ordered Sn$_{0.25}$Ge$_{0.5}$Si$_{0.25}$ (I$\bar{4}$2d) by r2SCAN meta-GGA => mean on site force constant (Sn) 163 N/m, mean on site force constant (Ge) 175 N/m, mean on site force constant (Si) 191 N/m